Simulation summary

Task: estimate the r²SCAN on HSE06 geometries result for the Zn–Ti complex (ZnIn–TiIn) in bixbyite indium sesquioxide (Ia-3, No. 206) (charge +1, spin 1/2, on the In site with 6 O at a mean 2.19 Å and the In site with 6 O at a mean 2.19 Å, about C1 symmetry, nucleus: In with 6 O at 2.12 to 2.26 Å, 2.26 Å from the atom with the most spin) (remark: a lower, rearranged state exists).
Answer: C_Q(¹¹⁵In) 156 MHz and atomic spin population (Voronoi partitioning) -0.005 electrons